First-principles data

PBEsol gives Ca2Al2SiGeO8F2 (C2) a volume per atom of 11 Å3/atom.
PBEsol predicts that MnAl6Ga2 (P-62m) has a volume per atom of 15 Å3/atom.
rVV10 predicts that PbH3BrClF (Pnma) (at 2 GPa) has a volume per atom of 17 Å3/atom.
HSE06 predicts that SrHfPb2O6 (P4mm) has a volume per atom of 15 Å3/atom.
HSE06+D3(BJ) gives 3R-MoSe2 a volume per atom of 19 Å3/atom.
rVV10 gives C2H4N2Se2 (P2_1/c) a volume per atom of 14 Å3/atom.
r²SCAN gives Sc2AsSb (Fd-3m) a volume per atom of 23 Å3/atom.
PBEsol gives MgLuCu2 (Cmcm) a volume per atom of 18 Å3/atom.